[TASK] C on O's site near the interface of amorphous Al2O3 on bixbyite In2O3(001), 0.4 Å into the amorphous Al2O3 from interface 1 (remark: one site in one model; shallow levels aren't counted; the defect moves or rebonds away from this site; includes a wider rearrangement of the stack): stable charge state with the Fermi level at the valence band maximum of bixbyite In2O3 = 6 e, most stable charge state for EF at the bixbyite In2O3 CBM = -2 e